First-principles data

PET-OMat-S (machine-learned potential) run on Cs5AuO2Se (P4/mmm), neutral Se vacancy, 36-atom cell, from the pure elements finished: defect formation energy = 3.73 eV
PET-OMat-S (machine-learned potential) run on Fe₆Pt₅Ni (#71) finished: cell volume per atom = 13.6 Å³ per atom
DFT-PBEsol run on Fe₂Co₃Ga (#164) finished: polycrystalline transverse sound velocity = 3.408 km/s, Debye temperature from elastic wave velocities = 506.9 K
PBEsol+DMFT run on D022 VPd3 (I4/mmm) finished: long-time d-shell moment in the paramagnet (maximum over sites) = 0.945 μB, largest instantaneous d-shell magnetic moment = 2.153 μB
GAM run on alpha-copper(I) tetrabromoaluminate(101) surface (#112), 10.0 Å film finished: electron affinity χ = 3.14 eV
HISS run on magnesium orthosilicate (Mg₂SiO₄) (#227), Mn_Mg defect, 1 in 16 finished: calculated largest gap near EF = 5.890 eV, calculated highest occupied to lowest unoccupied eigenvalue gap = 5.890 eV, net spin magnetization integrated over the cell = 5 μB, maximum atom-resolved spin moment = 4.401 μB [experiment: undoped Mg2SiO4 (forsterite, Pnma): band gap = 8.7 eV (300 K, normal-incidence specular reflectance)]
rev-vdW-DF2 run on Pd2Se3 (R-3c), neutral Se-on-Pd antisite, 30-atom cell, Se-rich (remark: doubtful: it includes the strain energy of another functional's geometry) finished: defect formation energy = 1.35 eV
DFT-PBEsol run on Mg₃HfCo₈ (#156), V_Co× defect (site 1 of 4), 36-atom cell finished: mean outward relaxation of the nearest neighbours around the defect = -0.007 Å, max. displacement of host atoms = 0.032 Å
WC run on LiBaP(112̄0) surface (#187), 8.7 Å film finished: γ_surf = 0.83 J/m^2
DFT-PBEsol run on BaSrHfSe₄ (#6) finished: harmonic average of the effective mass of holes over crystal directions = 1.109 mₑ
PET-OMat-S (machine-learned potential) run on Au₅InSn₆ (#164), Zn_Sn defect (site 3 of 3), 1 in 18 finished: substitution energy = 0.18 eV
hybrid DFT (HSE06) run on Hg₃Se₂Te(010) surface (#9), 20.0 Å film finished: calculated energy band gap = 0.51 eV
PBEsol+DMFT run on CaTi2O4-type magnesium aluminum oxide, Co_Al defect, 1 in 20 finished: long-time d-shell moment in the paramagnet (maximum over sites) = 3.692 μB, largest instantaneous d-shell magnetic moment = 3.725 μB
mBEEF run on Sr₂Cu (#140) finished: electronic density of states near the Fermi level (within about 0.2 eV) = 0.773 states/eV per atom
PET-OMat-S (machine-learned potential) run on Fe₃Pt₂Pd (#10) finished: cell volume per atom = 13.0 Å³ per atom
hybrid DFT (HSE06) run on TiMnRuAl (#216) (remark: doubtful: it includes the strain energy of another functional's geometry) finished: formation enthalpy = -0.54 eV/atom
DFT-PBEsol run on TaRhNiCu(100) surface (#119), 7.6 Å film finished: electronic density of states near the Fermi level (within about 0.2 eV) = 0.857 states/eV per atom
DFT-PBEsol run on Co₃C₂Se₂O₁₀ (#12), Ir_Co defect (site 1 of 2), 1 in 6 finished: net spin magnetization integrated over the cell = 14 μB, maximum atom-resolved spin moment = 2.434 μB
DFT-PBEsol run on YTiAu6 (Pmm2), neutral Au vacancy (site 2 of 4), 32-atom cell, from the pure elements finished: defect formation energy = 1.51 eV
r2SCAN+D3(BJ) run on Nb2CSSe (P3m1), N substituting for C, 1 in 7 finished: electronic density of states near the Fermi level (within about 0.4 eV) = 0.285 states/eV per atom
hybrid DFT (HSE06) run on In₄GaAs₄Sb(100) surface (#119), 4.3 Å film (remark: doubtful: it includes the strain energy of another functional's geometry) finished: γ_surf = 0.41 J/m^2
vdW-DF3-opt2 run on YScAg₄(101) surface (#123), 10.0 Å film finished: calculated energy band gap = 0.00 eV
DFT-PBEsol run on Cu₃AsTe₄ (#121), V_As× defect, 32-atom cell, from the pure elements finished: defect formation energy = 1.09 eV
DFT (r2SCAN) run on MgLaCuP₂ (#156) finished: formation enthalpy = -1.06 eV/atom